First-principles data

NbI2Cl3 (C222_1, No. 20) by a symmetry test for polarity (on r2SCAN+rVV10's structure) => ideal switching field 0.0 MV/cm
LiAlSi2O6 (P2_1, No. 4) by a switching path (energies and Berry phases in r2SCAN) => ideal switching field 88.9 MV/cm
titanium(IV) oxyhydroxide (Ima2, No. 46) by a switching path (energies and Berry phases in r2SCAN+rVV10) => ideal switching field 5.6 MV/cm
double perovskite Sr2DyNbO6 by a symmetry test for polarity (on r2SCAN's structure) => ideal switching field 0.0 MV/cm
Na3YF6 (Pna21) by a switching path (energies and Berry phases in r2SCAN) => ideal switching field 22.7 MV/cm
CsSb2F7 (Fmm2, No. 42) by a switching path (energies and Berry phases in r2SCAN) => ideal switching field 33.5 MV/cm
Na2TaVO6 (R3, No. 146) by a switching path (energies and Berry phases in r2SCAN) => ideal switching field 7.3 MV/cm
Ge5Te4I2 (Cm, No. 8) by a switching path => ideal switching field 1.6 MV/cm